Calculated properties

* 3R-MoSSe (R3m), -1% biaxial strain in the (0001) plane: SevenNet-0+D3(BJ) (machine-learned potential) volume 18 Å³ per atom